SnGe2SiO8 [Imm2], neutral O vacancy (site 3 of 4), 36-atom cell, from the pure elements by DFT-r2SCAN => defect formation energy 4.4 eV
Cd2Zn3S5 [Cm], neutral Zn vacancy (site 1 of 3), 30-atom cell, from the pure elements by DFT-PBE => defect formation energy 4.1 eV
SiGe [P-3m1], neutral Cu interstitial, 36-atom cell, Si-rich by SevenNet-0 (machine-learned potential) => defect formation energy 0.8 eV
Ruddlesden-Popper Ba2O4Zr [I4/mmm], neutral Ba monovacancy (VBa), 35-atom cell, from the pure elements by DFT-PBE => defect formation energy 7.4 eV
ordered W0.75Mo0.25Si2 [C2/m], neutral W monovacancy (VW) (site 1 of 2), 36-atom cell, from the pure elements by DFT-r2SCAN => defect formation energy 3.3 eV
ordered Hf0.75Zr0.25O2 [I-42m], neutral Hf-on-Zr antisite defect (HfZr), 48-atom cell, from the pure elements by LAK (remark: doubtful: it includes the strain energy of another functional's geometry) => defect formation energy -0.3 eV
lanthanum nickel zinc antimonide (La2NiZnSb4) [P-4m2], neutral Sb-on-Ni antisite defect (SbNi), 32-atom cell, from the pure elements by PET-OMat-S (machine-learned potential) => defect formation energy 2.2 eV
ordered Mg2Sn0.5Si0.5O4 [F-43m], neutral Mg monovacancy (VMg), 28-atom cell, from the pure elements by DFT-r2SCAN => defect formation energy 9.3 eV